HSE06 hybrid DFT predicts that Ba4Ag4ZnCoO4Se4 (space group Cmmm) (remark: doubtful: it includes the strain energy of another functional's geometry) has a formation energy referenced to the I4/mmm phases of Ba2Ag2CoO2Se2 and Ba2Ag2ZnO2Se2 of -9.197 meV/atom.